- unsupported (101) nanosheet comprising 8 cationic layers of orthorhombic Pca21-Hf₀.₅Zr₀.₅O₂, polar axis c, Hf and Zr in alternate planes, with 1 × (3 O replaced by 2 N) on each face per 37 Å² cell, faces named by its polarization as cut: one-shot HSE06 on r2SCAN+rVV10 orbitals and geometries (remark: not checked against measurements) energy of the crystal that it was cut from relative to the bulk monoclinic (P21/c) phase 66.1 meV per cation